Computed values

compound, space group, theory, result
S3Te4Zn7, Imm2, Stillinger-Weber (force field), shear modulus (Hill average) 32.41 GPa; Young's modulus (Hill average) 86.42 GPa; Poisson's ratio (Hill average) 0.333; longitudinal speed of sound in a polycrystal 5.032 km/s; transverse speed of sound in a polycrystal 2.516 km/s; elastic Debye temperature 288.7 K
Cu2HgS2SnTe2, Fmm2, HISS, volume 26 Å³/atom
Hf3Mo, Immm, DFT-r2SCAN, density 12.86 g/cm³; mean distance to the nearest neighbour 2.793 Å; lattice constant a 3.395 Å; lattice constant b 4.860 Å; lattice constant c 9.885 Å; mean distance from the Hf site to its 14 nearest neighbours 3.200 Å
Al3Fe4Ge, Im-3m, DFT-PBEsol, volume 11 Å³/atom